Calculated properties

Compound	Space group	Case	Method	net magnetic moment of the simulation cell (spin only) [μB]	Largest local spin magnetic moment μ_spin [μB]
Hf3Si3N8	R3, #146	neutral nitrogen monovacancy (V(N)) (next to 2 Si), supercell of 28 atoms	WC	1	0.101